formula, symmetry, system, theory, remark, result
thortveitite-type Sc2Si2O7, -, -, DSH, -, calculated electronic band gap 8.44 eV
SrAu10Zn2, P-1, "neutral point defect Zn_i, cell size N_atoms = 26", HSE06 hybrid DFT, -, DOS near EF (about ±0.4 eV) 0.243 states/eV per atom
Fe2B, I4/mcm, "point defect Cu_Fe, 1 of 16 replaced", r2SCAN meta-GGA, -, DOS near EF (about ±0.4 eV) 0.422 states/eV per atom; degree of spin polarisation around EF -39.97 %; total spin magnetic moment of the cell 34.48 Bohr magnetons; largest atomic spin magnetic moment 2.559 Bohr magnetons
TiMo4S8Se2, -, "neutral Ti-on-Mo antisite (site 2 of 4) in a sheet, 30-atom cell", HSE06 hybrid DFT, -, calculated largest Eg near the Fermi energy 0.938 eV; calculated HOMO-LUMO gap 0.121 eV
Ta3Pd, Pm-3n, "point defect Au_Pd, 1 of 8 replaced", HSE12, -, DOS near EF (about ±0.4 eV) 0.732 states/eV per atom
double perovskite LiLa2RuO6, -, "neutral point defect Va_La, cell size N_atoms = 40", HSE06 hybrid DFT, not the ground state, calculated HOMO-LUMO gap 0.904 eV; total spin magnetic moment of the cell 9 Bohr magnetons; largest atomic spin magnetic moment 1.747 Bohr magnetons
In4Sn5, C2/m, "(010) slab, 7.2 Å thick", HSEsol, -, calculated electronic band gap 0.00 eV
Pb7S5Se2, C2/m, "point defect Au_Pb (site 4 of 4), 1 of 21 replaced", vdW-DF-cx, doubtful: it includes the strain energy of another functional's geometry, substitution energy 2.32 eV